Computed values

* BiHgN (P-1): r2SCAN+rVV10 density of states at the Fermi energy 0.17 per eV per atom
* monoclinic C12H10Cl2N4Zn (No. 15): r2SCAN+rVV10 H 1s PDOS per atom integrated over occupied states 0.7, occupied H 1s band center relative to the valence band maximum -6.39 eV, Cl 3p PDOS per atom integrated over occupied states 5.7, occupied Cl 3p band center relative to the valence band maximum -1.28 eV
* CaNiAs2 (I4/mmm): DFT (r2SCAN) density of states at the Fermi energy 0.50 per eV per atom
* triclinic C15H14Cl2CuN6O2 (No. 2): r2SCAN+rVV10 shifted to the HSE06 gap refractive index extrapolated to infinite wavelength 1.75, electronic contribution to the dielectric constant 3.07, index of refraction at 589 nm 1.79, birefringence in the long-wavelength limit 0.218, Δn(589 nm) 0.228, Abbe number 26
* trigonal BiHfTaO6 (No. 163): DFT (r2SCAN) B/G ratio 2.14, speed of sound (longitudinal) 5.21 km/s, sound velocity v_T (shear mode) 2.79 km/s, Debye-averaged speed of sound 3.12 km/s, Debye temperature T_D 388 K, glass limit of κ_lat 1.0 W m-1 K-1
* tetragonal Cs2MgI2Br2 (No. 139): r2SCAN + SOC valence-band spin-splitting energy 0.00 meV, spin-splitting coefficient α_VB 0.00 eV Å, CB spin splitting 0.00 meV, coefficient α of the linear-in-k spin splitting in the conduction band 0.00 eV Å
* tetragonal Y2ScAg3 (No. 123): DFT (r2SCAN) rigidity modulus 30.6 GPa, Young's modulus 81.1 GPa, negative ratio of transverse to axial strain 0.33, density 6.73 g/cm³, modulus of hydrostatic compression 77.3 GPa, universal elastic anisotropy index 0.22
* cubic NbCoCuAl (No. 216): DFT (r2SCAN) ε″ (interband, 0.5 eV) 46, ε″ (interband, 0.75 eV) 29, ε″ (interband, 1 eV) 52, ε″ (interband, 1.25 eV) 49, ε″ (interband, 1.5 eV) 36, ε″ (interband, 2 eV) 24
* K4MgH6 (P4/mnc): DFT (r2SCAN) absolute value of eQV_zz/h at the magnesium nucleus 7.78 MHz, highest nuclear quadrupole resonance frequency of magnesium 2.33 MHz
* monoclinic C4H8BNaO4 (No. 15): r2SCAN + SOC r2SCAN gap with SOC 5.02 eV
* orthorhombic YMgInTe3 (No. 63): r2SCAN+rVV10 enthalpy of formation -1.05 eV atom⁻¹
* rhombohedral AgNi2O4 (No. 166): r2SCAN+U enthalpy of formation -0.70 eV atom⁻¹
* TaMn2FeC (P4/mmm): DFT (r2SCAN) rigidity modulus 142 GPa, Young's modulus 351 GPa, negative ratio of transverse to axial strain 0.23, density 10.6 g/cm³, modulus of hydrostatic compression 218 GPa, universal elastic anisotropy index 0.13
* tetragonal TiNbC2 (No. 123): DFT (r2SCAN) product of resistivity and electron mean free path along the least favourable axis 9.94 ×10⁻¹⁶ Ω m²
* tetragonal MgRhSn4 (No. 140): DFT (r2SCAN) (remark: metallic, and in good metals electrons carry most of the heat) B/G ratio 2.88, speed of sound (longitudinal) 3.70 km/s, sound velocity v_T (shear mode) 1.80 km/s, Debye-averaged speed of sound 2.02 km/s, Debye temperature T_D 214 K, glass limit of κ_lat 0.51 W m-1 K-1
* SrIr2Sn2 (I4/mmm): DFT (r2SCAN) density of states at the Fermi energy 0.28 per eV per atom
* tetragonal Hf2CoRh (No. 123): DFT (r2SCAN) 5d-projected local density of states at the Fermi level per eV per hafnium atom 0.63, 3d-projected local density of states at the Fermi level per eV per cobalt atom 0.18, 4d-projected local density of states at the Fermi level per eV per rhodium atom 0.39
* Ni13Rh2 (P-1): DFT (r2SCAN) product of resistivity and electron mean free path along the least favourable axis 8.77 ×10⁻¹⁶ Ω m², transport spin polarization 43 %
* trigonal ZrNb3Sn2C2 (No. 156): DFT (r2SCAN) cell volume per atom 16.4 A^3/atom
* YRhSn2 (Cmcm): DFT (r2SCAN) density of states at the Fermi level with spin-orbit coupling 0.38 per eV per atom
* tetragonal BaAu2Ge2 (No. 139): DFT (r2SCAN) absorptive part ε_2 of the interband dielectric function averaged from 800 to 2500 nm 15
* Sr2LuBiO6 (P21/c): r2SCAN shifted to the HSE06 gap refractive index extrapolated to infinite wavelength 2.01, electronic contribution to the dielectric constant 4.04, index of refraction at 589 nm 2.07, birefringence in the long-wavelength limit 0.011, Δn(589 nm) 0.012, Abbe number 22
* K2HgTeSe (P21/m): r2SCAN + SOC valence-band spin-splitting energy 0.00 meV, spin-splitting coefficient α_VB 0.00 eV Å, CB spin splitting 0.00 meV, coefficient α of the linear-in-k spin splitting in the conduction band 0.00 eV Å
* orthorhombic La2IrAuZn4 (No. 38): DFT (r2SCAN) density of states at the Fermi energy 0.50 per eV per atom